Simulation summary

DFT (r2SCAN) gives strontium scandium oxide (Sr3Sc2O6) (I4/mmm, No. 139) a D_calc of 4.52 g/cm3, a formation energy with respect to competing phases of 35 meV atom⁻¹ and a cohesive energy of the solid of 6.13 eV per atom. r²SCAN+rVV10 gives Sc4NiTe (Pnma) a D_calc of 4.86 g/cm3, a formation energy with respect to competing phases of 13 meV atom⁻¹, a cohesive energy of the solid of 4.68 eV per atom and a density of states at the Fermi energy of 0.88 per eV per atom. rev-vdW-DF2 gives TiTe3 (titanium tritelluride) (P21/m, No. 11) a D_calc of 6.64 g/cm3, a formation energy with respect to competing phases of 26 meV atom⁻¹ and a density of states at the Fermi energy of 0.39 per eV per atom. r²SCAN+rVV10 predicts that copper phosphide (CuP10) (P-1, No. 2) has a D_calc of 2.79 g/cm3, a formation energy with respect to competing phases of -8 meV atom⁻¹ and a cohesive energy of the solid of 3.67 eV per atom. B3LYP gives yttrium vanadium molybdenum oxide (Y8V7MoO32) (I-4, No. 82) a D_calc of 4.76 g/cm3 and a formation energy with respect to competing phases of 58 meV atom⁻¹. DFT (r2SCAN) gives hcp cadmium metal (P63/mmc, No. 194) a D_calc of 8.44 g/cm3, a cohesive energy of the solid of 1.07 eV per atom and a density of states at the Fermi energy of 0.229 per eV per atom. In the lab, it shows a density of 8.65 g/cm³ (distorted hexagonal) and a cohesive energy of 112 kJ/mol (hcp, atomisation energy). DFT (r2SCAN) predicts that HeMo54 (P-4m2, No. 115) (NM calculation) has a D_calc of 10.13 g/cm3, a cohesive energy of the solid of 5.43 eV per atom and a density of states at the Fermi energy of 0.579 per eV per atom. DFT (r2SCAN) predicts that the Sc-Fe-Al compound ScFe6Al6 (Immm, No. 71) has a D_calc of 5.04 g/cm3, a formation energy with respect to competing phases of -15 meV atom⁻¹, a cohesive energy of the solid of 4.46 eV per atom and a density of states at the Fermi energy of 0.43 per eV per atom.